AlHCl adsorbed on the Al/Sc termination of Al3Sc(111) by r2SCAN+rVV10//rev-vdW-DF2 (remark: the same calculation in rev-vdW-DF2 missed its lab check) → reaction energy for formation from Al(s) and HCl(g) -1.99 eV
wurtzite Al0.67Sc0.33N with P on 8.33% of the anion sites, stress-free, one quasi-random Al32Sc16P4N44 cell by HSE (remark: not checked against measurements) → cell parameter a 3.318 angstrom, lattice constant c 5.094 angstrom